Computed values

According to DFT (r2SCAN), Na2LaBiSe3S (Pm) has an average distance d_avg from S to the 6 nearest atoms of 2.952 Å and an average distance d_avg from Se to the 6 nearest atoms of 3.018 Å.